Calculated properties

formula & system & method & remark & result \\
\hline
amorphous InZnO_x (In/Zn = 1/5) & 11 non-hydroxyl O atoms (those within 4 Å of the defect) at interstitial H (charge -1; as a hydroxyl; nearest metals Zn at 2.5 Å, Zn at 2.6 Å, Zn at 2.6 Å, Zn at 2.7 Å and In at 2.7 Å) & DFT-r2SCAN & not checked against measurements; a learned potential made the glass; it may ionize in a larger cell; metals trap two of the electrons, and in HSE06 such forms are almost never as stable as charge +1; includes a lasting rearrangement of the glass; without the cell's charged background, about 0.2 eV higher per unit of positive charge & site-averaged initial-state O 1s CLBE shift relative to the same sites without the defect -0.12 eV \\
amorphous oxide with a metal composition of In:Ga:Zn = 3:1:2 & 14 non-hydroxyl O atoms (those within 4 Å of the defect) at interstitial H (charge +1; as a hydroxyl; nearest metals Zn at 2.4 Å, In at 2.5 Å, Zn at 2.7 Å, In at 2.8 Å and Ga at 2.8 Å) & DFT-r2SCAN & not checked against measurements; a learned potential made the glass; without the cell's charged background, about 0.2 eV higher per unit of positive charge & site-averaged initial-state O 1s CLBE shift relative to the same sites without the defect 0.11 eV \\
amorphous oxide with a metal composition of In:Ga:Zn = 2:1:1 & 14 non-hydroxyl O atoms (those within 4 Å of the defect) at interstitial H (charge +1; as a hydroxyl; nearest metals Ga at 2.4 Å, Ga at 2.6 Å, Ga at 2.8 Å, In at 3.1 Å and Zn at 3.1 Å) & DFT-r2SCAN & not checked against measurements; a learned potential made the glass; without the cell's charged background, about 0.2 eV higher per unit of positive charge & site-averaged initial-state O 1s CLBE shift relative to the same sites without the defect 0.07 eV \\
amorphous In-Zn oxide (In:Zn = 1:1) & 9 O atoms (those within 4 Å of the defect) at an O vacancy (charge +2; the missing O was bonded to 4 In; nearest metals In at 2.6 Å, In at 2.7 Å, In at 2.7 Å, In at 2.8 Å and Zn at 3.4 Å) & DFT-r2SCAN & not checked against measurements; a learned potential made the glass; includes a lasting rearrangement of the glass; without the cell's charged background, about 0.2 eV higher per unit of positive charge & site-averaged initial-state O 1s CLBE shift relative to the same sites without the defect 0.20 eV \\
amorphous Ga-Zn oxide (Ga:Zn = 2:1) & 11 O atoms (those within 4 Å of the defect) at an O vacancy (charge +2; the missing O was bonded to 3 Ga; nearest metals Ga at 1.9 Å, Ga at 1.9 Å, Ga at 2.1 Å, Ga at 3.2 Å and Zn at 3.5 Å) & DFT-r2SCAN & not checked against measurements; a learned potential made the glass; includes a lasting rearrangement of the glass; without the cell's charged background, about 0.2 eV higher per unit of positive charge & site-averaged initial-state O 1s CLBE shift relative to the same sites without the defect 0.18 eV \\
amorphous oxide with a metal composition of In:Ga:Zn = 1:3:2 & 11 non-hydroxyl O atoms (those within 4 Å of the defect) at interstitial H (charge +1; as a hydroxyl; nearest metals Zn at 2.2 Å, Zn at 2.4 Å, In at 2.6 Å, Zn at 2.6 Å and Ga at 2.9 Å) & DFT-r2SCAN & not checked against measurements; a learned potential made the glass; without the cell's charged background, about 0.2 eV higher per unit of positive charge & site-averaged initial-state O 1s CLBE shift relative to the same sites without the defect 0.11 eV \\
amorphous In-Ga-Zn oxide (In:Ga:Zn = 2:3:1) & 12 non-hydroxyl O atoms (those within 4 Å of the defect) at interstitial H (charge -1; as a hydroxyl; nearest metals Ga at 2.3 Å, Ga at 2.3 Å, Ga at 2.7 Å, In at 2.8 Å and In at 2.9 Å) & DFT-r2SCAN & not checked against measurements; a learned potential made the glass; metals trap two of the electrons, and in HSE06 such forms are almost never as stable as charge +1; without the cell's charged background, about 0.2 eV higher per unit of positive charge & site-averaged initial-state O 1s CLBE shift relative to the same sites without the defect 0.00 eV \\
amorphous oxide with a metal composition of In:Ga:Zn = 2:1:2 & 11 O atoms (those within 4 Å of the defect) at interstitial H (charge -1; as H on metal; nearest metals In at 1.8 Å, In at 2.2 Å, Ga at 2.7 Å, Zn at 2.8 Å and Ga at 2.9 Å) & DFT-r2SCAN & not checked against measurements; a learned potential made the glass; usually not the lowest form at this charge; without the cell's charged background, about 0.2 eV higher per unit of positive charge & site-averaged initial-state O 1s CLBE shift relative to the same sites without the defect -0.21 eV \\
amorphous InGaO_x (In/Ga = 2/1) & 13 O atoms (those within 4 Å of the defect) at an O vacancy (charge 0; the missing O was bonded to 2 In and 2 Ga; nearest metals In at 1.8 Å, Ga at 1.8 Å, In at 2.1 Å, Ga at 2.3 Å and Ga at 3.7 Å) & DFT-r2SCAN & not checked against measurements; a learned potential made the glass & site-averaged initial-state O 1s CLBE shift relative to the same sites without the defect 0.04 eV \\
amorphous InZnO_x (In/Zn = 1/2) & 14 non-hydroxyl O atoms (those within 4 Å of the defect) at interstitial H (charge +1; as a hydroxyl; nearest metals Zn at 2.5 Å, Zn at 2.5 Å, Zn at 2.7 Å, Zn at 2.7 Å and In at 2.8 Å) & DFT-r2SCAN & not checked against measurements; a learned potential made the glass; without the cell's charged background, about 0.2 eV higher per unit of positive charge & site-averaged initial-state O 1s CLBE shift relative to the same sites without the defect 0.06 eV \\
amorphous GaZnO_x (Ga/Zn = 1/1) & 12 O atoms (those within 4 Å of the defect) at interstitial H (charge -1; as H on metal; nearest metals Zn at 1.6 Å, Zn at 1.7 Å, Ga at 2.8 Å, Ga at 3.3 Å and Zn at 3.4 Å) & DFT-r2SCAN & not checked against measurements; a learned potential made the glass; usually not the lowest form at this charge; includes a lasting rearrangement of the glass; without the cell's charged background, about 0.2 eV higher per unit of positive charge & site-averaged initial-state O 1s CLBE shift relative to the same sites without the defect -0.20 eV \\
amorphous In$_2$O$_3$ & 12 non-hydroxyl O atoms (those within 4 Å of the defect) at interstitial H (charge -1; as a hydroxyl; nearest metals In at 2.6 Å, In at 2.7 Å, In at 2.7 Å, In at 2.7 Å and In at 2.9 Å) & DFT-r2SCAN & not checked against measurements; a learned potential made the glass; it may ionize in a larger cell; metals trap two of the electrons, and in HSE06 such forms are almost never as stable as charge +1; without the cell's charged background, about 0.2 eV higher per unit of positive charge & site-averaged initial-state O 1s CLBE shift relative to the same sites without the defect 0.01 eV \\
amorphous oxide with a metal composition of In:Ga:Zn = 3:2:1 & 12 O atoms (those within 4 Å of the defect) at an O vacancy (charge +2; the missing O was bonded to 1 In, 1 Ga and 1 Zn; nearest metals Ga at 2.1 Å, Zn at 2.1 Å, In at 2.2 Å, Ga at 3.1 Å and Ga at 3.3 Å) & DFT-r2SCAN & not checked against measurements; a learned potential made the glass; without the cell's charged background, about 0.2 eV higher per unit of positive charge & site-averaged initial-state O 1s CLBE shift relative to the same sites without the defect 0.32 eV \\
amorphous InZnO_x (In/Zn = 2/1) & 12 O atoms (those within 4 Å of the defect) at an O vacancy (charge +2; the missing O was bonded to 3 In and 1 Zn; nearest metals In at 2.0 Å, Zn at 2.4 Å, In at 2.5 Å, In at 2.6 Å and Zn at 3.2 Å) & DFT-r2SCAN & not checked against measurements; a learned potential made the glass; without the cell's charged background, about 0.2 eV higher per unit of positive charge & site-averaged initial-state O 1s CLBE shift relative to the same sites without the defect 0.10 eV \\
amorphous oxide with a metal composition of In:Ga:Zn = 1:1:2 & 12 O atoms (those within 4 Å of the defect) at an O vacancy (charge +2; the missing O was bonded to 2 Ga and 1 Zn; nearest metals Zn at 2.6 Å, Ga at 2.9 Å, Ga at 3.0 Å, Zn at 3.1 Å and Zn at 3.2 Å) & DFT-r2SCAN & not checked against measurements; a learned potential made the glass; includes a lasting rearrangement of the glass; without the cell's charged background, about 0.2 eV higher per unit of positive charge & site-averaged initial-state O 1s CLBE shift relative to the same sites without the defect 0.26 eV \\
amorphous In-Ga-Zn oxide (In:Ga:Zn = 2:1:3) & 11 O atoms (those within 4 Å of the defect) at an O vacancy (charge +2; the missing O was bonded to 3 In and 1 Ga; nearest metals In at 2.2 Å, In at 2.3 Å, In at 2.5 Å, Ga at 2.6 Å and Ga at 3.1 Å) & DFT-r2SCAN & not checked against measurements; a learned potential made the glass; without the cell's charged background, about 0.2 eV higher per unit of positive charge & site-averaged initial-state O 1s CLBE shift relative to the same sites without the defect 0.05 eV \\
amorphous In-Ga oxide (In:Ga = 1:5) & 18 O atoms (those within 4 Å of the defect) at an O vacancy with one H 2.2 Å away (charge -1; as H on metal; the missing O was bonded to 3 Ga; the metals nearest to the vacant site are Ga at 1.5 Å, Ga at 1.6 Å, Ga at 2.2 Å, In at 3.2 Å and Ga at 3.4 Å) & DFT-r2SCAN & not checked against measurements; a learned potential made the glass; metals trap two of the electrons, and in HSE06 such forms are almost never as stable as charge +1; without the cell's charged background, about 0.2 eV higher per unit of positive charge & site-averaged initial-state O 1s CLBE shift relative to the same sites without the defect -0.14 eV \\
amorphous oxide with a metal composition of In:Ga:Zn = 1:4:1 & 12 O atoms (those within 4 Å of the defect) at an O vacancy (charge 0; the missing O was bonded to 1 In and 2 Ga; nearest metals In at 1.2 Å, Ga at 1.6 Å, Ga at 3.2 Å, Ga at 3.3 Å and Ga at 3.4 Å) & DFT-r2SCAN & not checked against measurements; a learned potential made the glass; includes a lasting rearrangement of the glass & site-averaged initial-state O 1s CLBE shift relative to the same sites without the defect -0.07 eV \\
amorphous In-Ga-Zn oxide (In:Ga:Zn = 3:1:1) & 11 O atoms (those within 4 Å of the defect) at an O vacancy holding one H (charge +1; as H on metal; the missing O was bonded to 2 In, 1 Ga and 1 Zn; nearest metals Ga at 1.7 Å, In at 2.2 Å, In at 2.3 Å, Zn at 2.7 Å and Ga at 3.2 Å) & DFT-r2SCAN & not checked against measurements; a learned potential made the glass; includes a lasting rearrangement of the glass; without the cell's charged background, about 0.2 eV higher per unit of positive charge & site-averaged initial-state O 1s CLBE shift relative to the same sites without the defect -0.04 eV \\
low-density amorphous InGaZnO$_4$ (4.75 g/cm³) & 14 non-hydroxyl O atoms (those within 4 Å of the defect) at two interstitial H from a split H2 (charge 0; as one H on metal and a hydroxyl; the metals nearest to either H are Zn at 1.9 Å, In at 1.9 Å, Ga at 2.4 Å, In at 2.5 Å and Zn at 3.2 Å) & DFT-r2SCAN & not checked against measurements; a learned potential made the glass & site-averaged initial-state O 1s CLBE shift relative to the same sites without the defect 0.13 eV \\
amorphous InGaO_x (In/Ga = 1/2) & 22 non-hydroxyl O atoms (those within 4 Å of the defect) at an O vacancy holding two H (charge +2; as one H on metal and a hydroxyl; the missing O was bonded to 2 In and 1 Ga; nearest metals Ga at 1.9 Å, In at 2.3 Å, In at 2.4 Å, In at 3.4 Å and Ga at 3.5 Å) & DFT-r2SCAN & not checked against measurements; a learned potential made the glass; includes a lasting rearrangement of the glass; without the cell's charged background, about 0.2 eV higher per unit of positive charge & site-averaged initial-state O 1s CLBE shift relative to the same sites without the defect 0.07 eV \\
amorphous oxide with a metal composition of In:Ga:Zn = 5:1:3 & 11 O atoms (those within 4 Å of the defect) at an O vacancy (charge +2; the missing O was bonded to 1 In and 3 Zn; nearest metals Zn at 2.2 Å, In at 2.2 Å, Zn at 2.3 Å, Zn at 2.3 Å and In at 2.8 Å) & DFT-r2SCAN & not checked against measurements; a learned potential made the glass; without the cell's charged background, about 0.2 eV higher per unit of positive charge & site-averaged initial-state O 1s CLBE shift relative to the same sites without the defect 0.31 eV \\
SiO$_2$ (amorphous) on Ga$_2$O$_3$(001) (β phase) & model's 16 O atoms bonded to two Ga and one Si in the amorphous SiO2 in a stack & PBEsol on HSE06 geometries & atoms' shifts narrowly missed their lab check; one small model of the interface; includes this model's interface dipole & mean initial-state O 1s binding-energy shift (relative to the mean line inside the β-Ga2O3) -0.10 eV; lowest initial-state O 1s binding-energy shift (relative to the mean line inside the β-Ga2O3) -0.53 eV; highest initial-state O 1s binding-energy shift (relative to the mean line inside the β-Ga2O3) 0.38 eV \\
amorphous In-Ga-Zn oxide (In:Ga:Zn = 1:2:1) & 11 non-hydroxyl O atoms (those within 4 Å of the defect) at interstitial H (charge -1; as a hydroxyl; nearest metals Ga at 2.4 Å, Ga at 2.5 Å, In at 3.1 Å, Ga at 3.3 Å and Ga at 3.3 Å) & DFT-r2SCAN & not checked against measurements; a learned potential made the glass; metals trap two of the electrons, and in HSE06 such forms are almost never as stable as charge +1; includes a lasting rearrangement of the glass; without the cell's charged background, about 0.2 eV higher per unit of positive charge & site-averaged initial-state O 1s CLBE shift relative to the same sites without the defect -0.11 eV \\